DFT results

GaScBN3 [#38] by LDA → hole mass (harmonic mean over directions) 3.529 m_e